Ga1 In1 O6 Te1 (P321, no. 150) by HSEsol -> energy of formation -1.55 eV per atom
Cu1 H1 Rh3 (P-3m1, no. 164) by r²SCAN -> energy of formation 0.07 eV per atom
Co7 Ge4 (Cmcm, no. 63) by r²SCAN -> energy of formation 0.02 eV per atom
Ni6 Y5 (Cmmm, no. 65) by r²SCAN -> energy of formation -0.37 eV per atom